Calculated properties

Compound  Space group  Functional  Formation energy [eV/atom]
Ag2CdTl  Pmm2  DFT (PBE)  0.07
Ba$_{2}$ZrSnO$_{6}$  No. 123  DFT (PBE)  -2.74